{"compound": "CsRb2BiF6", "space_group": "No. 146", "system": "-1% biaxial strain in the (0001) plane", "method": "PBEsol", "ε(0)": 6.7}
{"compound": "Na3N", "space_group": "No. 221", "method": "HSE06", "remark": "without LO-TO splitting", "maximum zone-center phonon frequency (no LO-TO splitting) [cm^-1]": 388}
{"compound": "Ag2CdI4", "space_group": "No. 111", "method": "TM", "formation energy from the elements [eV/atom]": -0.47}
{"compound": "BaGa2Te4", "space_group": "Cccm", "system": "on the lattice of SrGa2Te4", "method": "HSE06", "calculated lowest direct bandgap [eV]": 1.307}
{"compound": "CaYPt2", "space_group": "No. 123", "system": "-0.75% uniaxial strain along [001]", "method": "LDA", "mean atomic volume [Å³ per atom]": 19.9}
{"compound": "Al4BNP4", "space_group": "No. 160", "method": "PBEsol", "min. optical phonon freq. at Γ (imag. as negative) [cm^-1]": 66.89}
{"compound": "K2TiTeO6", "space_group": "No. 225", "method": "RS-DDH", "calculated bandgap energy [eV]": 3.34}
{"compound": "Cs2Na2Mg4SbAs3", "space_group": "I4mm", "method": "WC", "mean atomic volume [Å³ per atom]": 30.0}
{"compound": "Y2ZrAg3", "space_group": "No. 164", "method": "PBEsol", "formation energy from the elements [eV/atom]": -0.19}
{"compound": "BiSbNb2O8", "space_group": "Cm", "method": "HISS", "G_VRH [GPa]": 36.03, "polycrystalline Young's modulus (Hill) [GPa]": 94.74, "ω_max(Γ) of the simulation cell [cm^-1]": 936.5, "isotropic Poisson ratio (VRH)": 0.315, "longitudinal sound speed in the polycrystalline material [km/s]": 4.544, "polycrystalline transverse sound velocity [km/s]": 2.364}
{"compound": "YHfIr2", "space_group": "No. 123", "method": "r²SCAN", "mean atomic volume [Å³ per atom]": 18.7}
{"compound": "ScI3", "space_group": "No. 148", "system": "-1.5% biaxial strain in the (0001) plane", "method": "HSE06+D3", "remark": "without LO-TO splitting", "maximum zone-center phonon frequency (no LO-TO splitting) [cm^-1]": 267}
{"compound": "Pb4MgS3Se2", "space_group": "No. 107", "method": "PET-OMat-S (machine-learned potential)", "remark": "without LO-TO splitting", "maximum zone-center phonon frequency (no LO-TO splitting) [cm^-1]": 263}
{"compound": "YO2", "space_group": "No. 12", "method": "PBEsol", "G_VRH [GPa]": 53.20, "polycrystalline Young's modulus (Hill) [GPa]": 142.9, "isotropic Poisson ratio (VRH)": 0.343, "longitudinal sound speed in the polycrystalline material [km/s]": 6.485, "polycrystalline transverse sound velocity [km/s]": 3.169}
{"compound": "ordered Hf0.5Zr0.5In0.5Al0.5", "space_group": "No. 99", "method": "PET-OMat-S (machine-learned potential)", "formation energy from the elements [eV/atom]": -0.33}
{"compound": "MgPt2Zn3", "space_group": "P6/mmm", "method": "HISS", "min. optical phonon freq. at Γ (imag. as negative) [cm^-1]": 48.20}